Calculated properties

| crystal | symmetry | case | functional | remark | mean electron mass [m_e] |
|---|---|---|---|---|---|
| zirconium hafnium oxide (ZrHfO4) | #119 | +3% biaxial (001) strain at constant perpendicular cell length | optB88-vdW | - | 0.68 |
| CdZnSSe | #156 | (11-20) plane strained biaxially by -1.5% | GLLB-SC | - | 0.14 |
| ScB2N3 | #12 | same cell size and shape as AlB2N3 | rVV10 | - | 0.76 |
| Mg4TiSiO8 | #216 | - | SCAN | doubtful | 3.74 |
| Sn4SSe7 | #5 | - | DFT (PBE) | - | 0.29 |
| sodium lithium fluoride (Na4LiF5) | #166 | - | DFT (PBEsol) | - | 0.61 |
| sodium peroxide | #71 | -3.6% biaxial (010) strain at constant perpendicular cell length | DFT (PBEsol) | - | 0.76 |
| potassium lithium tantalum oxide (KLiTa2O6) | #146 | pressurized to 6 GPa | DFT (PBEsol) | - | 0.93 |